formula  space group  functional  remark  result
TlMoBr4  P2_1/c  r²SCAN  -  maximum local magnetic moment 2.13 Bohr magnetons; saturation magnetization 0.00 T; FM stabilisation energy against the most favourable competing order -8 meV per magnetic atom
Cs2Co3NbS4  C222  r²SCAN  the magnetic order is undecided  maximum local magnetic moment 1.83 Bohr magnetons; saturation magnetization 0.00 T; abs(P(E_F)) 0.00 %; FM stabilisation energy against the most favourable competing order -1 meV per magnetic atom
Gd8Sc8W7TeO48  P1  r²SCAN  the magnetic order is undecided  maximum local magnetic moment 6.87 Bohr magnetons; saturation magnetization 0.00 T; FM stabilisation energy against the most favourable competing order 0.0 meV per magnetic atom
eta-carbide-type Ti3Cu3O  -  r²SCAN  -  maximum local magnetic moment 0.26 Bohr magnetons; saturation magnetization 0.19 T; abs(P(E_F)) 13 %; FM stabilisation energy against the most favourable competing order 12 meV per magnetic atom
CrTiSbO6  P2/c  r2SCAN+U  -  maximum local magnetic moment 2.33 Bohr magnetons; saturation magnetization 0.00 T; FM stabilisation energy against the most favourable competing order -56 meV per magnetic atom
Li3CrF6  R3  r2SCAN+U  the magnetic order is undecided  maximum local magnetic moment 2.41 Bohr magnetons; saturation magnetization 0.36 T; FM stabilisation energy against the most favourable competing order 0.0 meV per magnetic atom
Gd2MgSiO6  P21/c  r²SCAN  -  maximum local magnetic moment 6.86 Bohr magnetons; saturation magnetization 0.00 T; FM stabilisation energy against the most favourable competing order -2 meV per magnetic atom
Y2VO5  C2/c  r2SCAN+U  the magnetic order is undecided  maximum local magnetic moment 0.71 Bohr magnetons; saturation magnetization 0.10 T; FM stabilisation energy against the most favourable competing order 0.0 meV per magnetic atom